Simulation summary

rev-vdW-DF2 predicts that the reaction H2* → 2 H* on Ni-terminated δ-Ni2Si(100) (axes b < a < c) precovered with 11.5 H per nm² (1.05 nm² cell) has a H···H distance in the TS, breaking bond of 1.81 Å, a modulus of the imaginary harmonic frequency of the transition structure on a rigid slab of 280 cm-1, a transition-state net Bader charge of the adsorbate of -0.17 e and a ZPE difference between transition state and initial state of -0.10 eV.